Simulation summary

Q: What does r²SCAN give for AuV (#221) (remark: doubtful: two programs disagree under PBEsol)?
A: The total-energy difference E − E_P21/m is 15.64 meV per atom.

Task: estimate the MACE-MPA-0 (machine-learned potential) result for Bi<sub>2</sub>Ba (#63).
Answer: total-energy difference E − E_P21/m 16.83 meV per atom